{"formula": "ZnO", "case": "vacancy–Al complex (V_Zn–Al_Zn), lowest-energy configuration for each charge state", "xc": "DD-r2SCAN", "remark": "not checked against measurements", "(−/0) acceptor level above the valence band [eV]": 1.31, "dε(0/-1)/dP, referenced to the VBM [meV/GPa]": -13, "d(E_C − E_T)/dp, 0/-1 level [meV/GPa]": 29}
{"formula": "the gas-phase dissociative ionization e⁻ + Ru(OMe)3 → Ru(OMe)2 + OCH3⁺ (rearranged) + 2 e⁻", "xc": "B2GP-PLYP-D3(BJ)//ωB97X-D3(BJ)", "remark": "not checked against measurements", "thermochemical threshold at 0 K [eV]": 10.08}
{"formula": "clean TiN(100) surface", "case": "bis(ethylcyclopentadienyl)ruthenium adsorbed on a full inhibitor layer of ethanol (bound by EtOH → C2H5O* + ½ H2; 6.7 per nm²), less one molecule per cell,, surface cell area 1.78 nm²", "xc": "transition-state theory on optB88-vdW//r2SCAN+rVV10", "remark": "not checked against measurements; its electronic state is in doubt; with estimated vibrations", "activation energy for molecular desorption from the Arrhenius equation at 250 °C [eV]": 0.80, "lg(k_des/s⁻¹), molecular desorption, T = 150 °C": 8.7, "lg(k_des/s⁻¹), molecular desorption, T = 250 °C": 10.6, "lg(k_des/s⁻¹), molecular desorption, T = 350 °C": 11.8}
{"formula": "SiI3N(CH3)2* dissociation to N(CH3)2* and SiI3* on the silicon-terminated (021) surface of C49-phase TiSi2 (a < c < b setting)", "xc": "optB88-vdW//rev-vdW-DF2", "remark": "not checked against measurements; the surface itself rearranges; an adsorbate has partly split", "ΔE_r (each adsorbed species calculated separately) [eV]": -1.10}
{"formula": "amorphous In-Ga-Zn-O (In:Ga:Zn = 2:1:1)", "case": "O atom (bonded to 3 In and 1 Ga; 2.88 Å from the defect) at an O vacancy (charge 0; the missing O was bonded to 3 In and 1 Zn; nearest metals In at 1.8 Å, In at 2.0 Å, Zn at 2.1 Å, In at 2.6 Å and Ga at 3.3 Å)", "xc": "r2SCAN meta-GGA", "remark": "not checked against measurements; a learned potential made the glass; with the core hole its sign may differ", "O 1s binding energy shift in the initial-state approximation, relative to the O mean in the pristine film [eV]": 0.21, "O 1s BE shift (initial state only, same atom, defective minus pristine) [eV]": 0.08}
{"formula": "reaction of the SiO2 model cluster Si(OH)3-OSi(OH)3 with HF2⁻ and NH4⁺ in water that breaks the Si–O bond", "case": "associative mechanism, 3 additional explicit waters, preformed etchant complex at 1 mol/L", "xc": "LC-ωPBE-D3(BJ)/SMD//B3LYP-D4", "remark": "this method missed its lab check; in ωB97M-V/SMD it lies below a neighboring minimum, so is no barrier from that side", "relative Gibbs energy of TS2 (2 H transfers, 25 °C, separated reactants = 0) [kJ/mol]": 31.8}
{"formula": "hydroxyl-covered monoclinic HfO2(-111) with OH densities of 2.3 nm⁻² (terminal) and 2.3 nm⁻² (bridging)", "case": "C atom (in CH3O; bonded to 3 H and O) of reacted SiMe3(OMe) (split into C3H9Si (on O) and CH3O (on Hf)), areal coverage of 0.76 per square nanometer", "xc": "r2SCAN ΔSCF on r2SCAN+rVV10 geometries", "remark": "its lab check passed, but had no case like this; other products may be lower", "C 1s BE (vs. E_vac of the adsorbate-free surface, one-point calibration to experiment) [eV]": 291.19}
{"formula": "bare Mo(110)", "case": "surface Mo atom (bonded to 10 Mo, and to Zn of the adsorbate; level with the adsorbate-free surface's top heavy atom; one of 4 alike) beside the adsorbed product of the step ZnEt* → Zn* + Et* (earlier: ZnEt2 dissociates at its bond to Et), coverage 0.89 per nm²", "xc": "PBEsol ΔSCF on r2SCAN+rVV10 geometries", "remark": "its lab check passed, but had no case like this; the product may have lower forms", "Mo 3d5/2 XPS peak position on a Fermi-referenced binding-energy scale calibrated with one measured line [eV]": 227.59, "Mo 3d5/2 chemical shift referenced to the substrate's own Mo 3d5/2 line [eV]": -0.31}
{"formula": "elementary step Ta(NH3)Cl2* → Ta(HCl)(NH2)Cl* on the N termination of ε-TaN(10-11)", "xc": "rev-vdW-DF2", "remark": "this method missed its lab check; further bonds break past the saddle", "activation energy from the adsorbed reactant [eV]": 1.91}
{"formula": "surface reaction CCHCHCHC(C)CHC(ads) + O(ads) → CCHC(C)CHCCHC(ads) + OH(ads) on Ru(10-11)", "xc": "r2SCAN+rVV10//rev-vdW-DF2", "remark": "the same calculation in rev-vdW-DF2 missed its lab check", "E_a relative to separately adsorbed reactants [eV]": 1.54}
{"formula": "gas-phase dissociative ionization e⁻ + Al(CH2tBu)Cl2 → AlCl2 + CH2tBu⁺ (rearranged) + 2 e⁻", "xc": "PBE0-D3(BJ)//ωB97X-D3(BJ)", "remark": "not checked against measurements", "thermochemical threshold at 0 K [eV]": 9.71}
{"formula": "alpha-GeSe", "sg": "Pnma", "case": "Sn on Se's site", "xc": "r2SCAN+rVV10 with HSE06 band edges", "remark": "a charge may not be stable; such peaks were too low in GaN", "emission peak energy for radiative hole capture in charge state -1 [eV]": 0.57}
{"formula": "Co solute at the Σ13(320)[001] symmetric tilt grain boundary of fcc Cu", "case": "substituted for Cu, areal solute concentration 4.34 atoms/nm²", "xc": "LDA + Landauer transport", "remark": "the same calculation in r2SCAN missed its lab check on pure metals' clean boundaries; the solute hardly binds there; the solute's site lies off the boundary plane; the functionals differ widely on the added resistance; what a magnetic solute adds depends strongly on the functional; may not be converged", "excess specific resistance relative to the clean boundary [fΩ m²]": 0.29, "specific resistance (resistance × area) [fΩ m²]": 0.404, "⟨R⟩, average electron reflection probability [%]": 32.0, "specific Landauer conductance (per unit area) [×10¹⁵ S/m²]": 0.7932}
{"formula": "CH2CHCHCH2/Ir(211)", "case": "supercell area of 1.09 nm²", "xc": "rev-vdW-DF2", "remark": "a forced packing, past saturation", "surface work function at 4.6 adsorbates/nm² [eV]": 4.10, "average QTAIM (Bader) charge per adsorbate at 4.6 nm⁻² [e]": -0.26, "surface work function at 5.5 adsorbates/nm² [eV]": 3.85, "average QTAIM (Bader) charge per adsorbate at 5.5 nm⁻² [e]": -0.23}
{"formula": "hydrogenated amorphous silicon, with 10% H (modelled as H12Si108)", "case": "reaction Si-Si + H2 → Si-H + H-Si of one molecule with one Si-Si bond, at one 2.37 Å bond picked for a low transition state, with the attacked Si bonded to 4 Si, and the leaving Si to 4 Si at angles of 84°, 121° and 131° to the bond", "xc": "r2SCAN+rVV10", "remark": "barely checked against measurements; a learned potential made the glass; other bonds change too; some cells of the glass have a lower form; probably about 0.2 eV too low, to judge by coupled cluster on molecules; the highest of 2 saddles; a higher saddle may lie on the way", "E_TS (vs. free gas + empty glass) [eV]": 1.06}
{"formula": "amorphous SiBCN with 8% H (modelled as Si28B24N54C8H10)", "case": "reaction B-N + NH3 → B-NH2 + H-N of one molecule with one B-N bond, at one 1.44 Å bond picked as typical, with the attacked B bonded to 2 N and 1 C, and the leaving N to 2 B and 1 Si at angles of 98° and 129° to the bond", "xc": "r2SCAN+rVV10", "remark": "this method missed its lab check on reaction energies; the glass is a bond-switching model; this glass's gap and easiest reactions may be those of defects; the attacked bond doesn't fully break", "change in Gibbs free energy on reaction at 1 bar per gaseous species and 25 °C [eV]": 0.24, "change in Gibbs free energy on reaction at 1 bar per gaseous species and 400 °C [eV]": 0.90, "change in Gibbs free energy on reaction at 1 bar per gaseous species and 900 °C [eV]": 1.75}
{"formula": "amorphous InGaZnO4 (cooled at 270 K/ps)", "case": "Ga atom (bonded to 4 O; 3.72 Å from the defect) at an O vacancy (charge +2; the missing O was bonded to 2 In and 2 Zn; nearest metals In at 2.4 Å, Zn at 2.4 Å, In at 2.4 Å, Zn at 2.5 Å and Zn at 3.2 Å)", "xc": "r2SCAN meta-GGA", "remark": "such values missed their lab check; a learned potential made the glass", "NQCC C_Q for Ga-71 [MHz]": 18.4, "electric-field-gradient (EFG) asymmetry η": 0.40}
{"formula": "aqueous conversion of [Hf(HPO4)(H2O)6]²⁺ (dodecahedral, singlet, ligand bound by 2 phosphoryl O, protonated at phosphoryl O) to [Hf(HPO4)(H2O)7]²⁺ (tricapped trigonal prismatic, singlet, ligand bound by 2 phosphoryl O, protonated at phosphoryl O)", "case": "balanced by liquid water; ligand, in any protonation state: phosphate", "xc": "PBE0-D3(BJ)/SMD//B3LYP-D4 with no outer waters", "remark": "not checked against measurements", "standard Gibbs free energy change at 25 °C [kJ/mol]": 36.5}
{"formula": "amorphous In-Ga-Zn-O (In:Ga:Zn = 1:2:1)", "case": "Ga atom (with a share of the trapped electrons; neighbours O at 1.84, 1.91 and 1.97 Å; nearest metal In at 2.55 Å; 2.6 Å from the defect) at an O vacancy holding one H (charge -1; as H on metal; the missing O was bonded to 1 In, 1 Ga and 1 Zn; nearest metals In at 2.0 Å, Zn at 2.1 Å, Ga at 2.6 Å, Ga at 3.2 Å and Zn at 3.5 Å)", "xc": "r2SCAN meta-GGA", "remark": "not checked against measurements; a learned potential made the glass; metals trap two of the electrons, and in HSE06 such forms are almost never as stable as charge +1; includes a lasting rearrangement of the glass; without the cell's charged background, about 0.2 eV higher per unit of positive charge; with the core hole its sign may differ", "Ga 1s binding energy shift in the initial-state approximation, relative to the Ga mean in the pristine film [eV]": 0.03, "Ga 1s BE shift (initial state only, same atom, defective minus pristine) [eV]": 0.46}
{"formula": "a free-standing (100) film of 6 cation layers cut from rutile (P42/mnm) SnO2", "case": "2×1 cell, with 2 × (O replaced by NH) on each face per 30 Å² cell", "xc": "PBEsol on r2SCAN+rVV10 geometries", "remark": "not checked against measurements", "surface energy (mean of both faces, relative to the crystal and free NH3 and H2O at 0 K) [J m⁻²]": 1.6, "energy relative to the bulk rutile (P42/mnm) phase and free NH3 and H2O at 0 K [meV per cation]": 494.9, "total-energy change per substitution of NH for O on the bare film, with uptake of NH3 and release of H2O (negative when energetically favoured) [eV]": 0.282}
{"formula": "gaseous Cu(N2)⁺", "case": "singlet, cation of: (dinitrogen)copper", "xc": "ωB97X-D3(BJ)", "Hirshfeld atomic charge of Cu [e]": 0.81, "Hirshfeld charge on the dinitrogen ligand [e]": 0.19}
{"formula": "Si", "case": "Sn–C complex (Sn_Si–C_Si), charge 0, C3v symmetry, local vibrational mode: the highest of 2, 2-fold degenerate", "xc": "HSE06 at r2SCAN's lattice", "vibrational wavenumber in the harmonic approximation using a cell with 64 sites and a single k point [1/cm]": 646}
{"formula": "reaction Sc(Me-amd)* → Sc(CH3NC(CH3)NCH2)* + H* on Al/Sc-terminated Al3Sc(111)", "case": "Me-amd: N,N'-dimethylacetamidinate", "xc": "rev-vdW-DF2", "breaking C-H bond distance at the TS [angstrom]": 1.81, "modulus of the imaginary harmonic frequency of the transition structure on a rigid slab [1/cm]": 564, "Bader charge on the adsorbate in the transition state (net) [e]": 0.07, "zero-point energy correction to the forward activation energy [eV]": -0.19}
{"formula": "amorphous SiO2 with one OH group to six Si (modelled as Si36O75H6)", "case": "reaction Si-O + H2 → Si-H + H-O of one molecule with one Si-O bond, lowest found in a search over such bonds", "xc": "r2SCAN+rVV10", "remark": "barely checked against measurements; the glass is a bond-switching model; probably about 0.2 eV too low, to judge by coupled cluster on molecules", "E_TS (vs. free gas + empty glass) [eV]": 2.05}
{"formula": "MgO", "sg": "#225", "case": "(3 1 1) surface plane, 16.4 Å slab, with a stepped cut in a cell of 5.14 × 5.93 Å at 107°, for the outermost Mg atom", "xc": "r2SCAN meta-GGA", "remark": "may depend on the slab's thickness", "Bader charge [e]": 1.63, "shortest magnesium-oxygen distance [angstrom]": 1.866}
{"formula": "L21 Ni2CuSb", "case": "r2SCAN lattice parameters and atomic positions", "xc": "r2SCAN meta-GGA", "remark": "the lattice has imaginary phonons at 295 K in one or more functionals", "ρ₀λ figure of merit in the constant-mean-free-path approximation [×10⁻¹⁶ Ω m²]": 7.61}
{"formula": "amorphous In-Ga-Zn-O (In:Ga:Zn = 10:1:1)", "case": "In atom (bonded to 5 O; 3.73 Å from the defect) at interstitial H (charge -1; as a hydroxyl; nearest metals In at 2.6 Å, Ga at 2.7 Å, In at 2.7 Å, In at 3.1 Å and Zn at 3.2 Å)", "xc": "r2SCAN meta-GGA", "remark": "not checked against measurements; a learned potential made the glass; metals trap two of the electrons, and in HSE06 such forms are almost never as stable as charge +1; includes a lasting rearrangement of the glass; without the cell's charged background, about 0.2 eV higher per unit of positive charge; with the core hole its sign may differ", "In 1s binding energy shift in the initial-state approximation, relative to the In mean in the pristine film [eV]": 0.18, "In 1s BE shift (initial state only, same atom, defective minus pristine) [eV]": -0.01}
{"formula": "hydroxyl-covered anatase TiO2(001) with a terminal OH density of 4.7 × 10¹⁴ cm⁻²", "case": "surface O atom (bonded to 2 Ti, and to Hf of the adsorbate; 0.9 Å below the adsorbate-free surface's top heavy atom) beside reacted Hf(NMe2)4 (turned into C8H25HfN4 (with H from the slab, on O and Ti)), areal coverage of 0.78 per square nanometer", "xc": "r2SCAN ΔSCF on r2SCAN+rVV10 geometries", "remark": "its lab check passed, but had no case like this; the real surface's full reconstruction is left out; other products may be lower", "O 1s BE (vs. E_vac of the adsorbate-free surface, one-point calibration to experiment) [eV]": 536.25, "O 1s chemical shift referenced to the substrate's own O 1s line [eV]": 0.60, "initial-state contribution to the O 1s core-level shift relative to the substrate peak [eV]": 0.27, "final-state term of ΔE_B(O 1s) relative to the substrate peak [eV]": 0.33}
{"formula": "β-Si3N4(0001) with 6.0 NH2 and 6.0 NH per nm²", "case": "surface N atom (bonded to 3 H and Si; donating an H bond to Br, donating an H bond to N; level with the adsorbate-free surface's top heavy atom) beside reacted HBr (split into Br (with no bond to the surface) and H (on N)), coverage 0.67 per nm²", "xc": "r2SCAN on r2SCAN+rVV10 geometries", "remark": "other products may be lower", "ground-state partial charge on N from Bader analysis [e]": -1.54, "net Bader charge of the core-ionized nitrogen atom, core-hole charge included [e]": -1.43}
{"formula": "gas-phase dissociation SiEtF2⁺ → SiEtF⁺ + F", "xc": "ωB97M-V//ωB97X-D3(BJ)", "remark": "not checked against measurements", "dissociation energy at 0 K [eV]": 6.19}
{"formula": "gas-phase dissociation GaMe2(OPh) → GaMe2 + OPh", "xc": "ωB97M-V//ωB97X-D3(BJ)", "remark": "not checked against measurements", "ΔE_diss(0 K) [eV]": 3.46}
{"formula": "hydroxylated monoclinic ZrO2(-111), with 4.5 bridging OH per nm²", "case": "O atom (in C7H12HfNO; bonded to H and Hf, and to Zr of the surface; accepting an H bond from O) of the adsorbed product of the step O-Hf(C5H5)(NMe2)2* + H2O → O-Hf(C5H5)(NMe2)(OH)* + HNMe2 (earlier: HfCp(NMe2)3 binds at O-H and loses NMe2 as HNMe2), coverage 0.75 per nm²", "xc": "PBEsol ΔSCF on r2SCAN+rVV10 geometries", "remark": "its lab check passed, but had no case like this; the product may have lower forms", "O 1s BE (vs. E_vac of the adsorbate-free surface, one-point calibration to experiment) [eV]": 536.76, "O 1s chemical shift referenced to the substrate's own O 1s line [eV]": 1.93}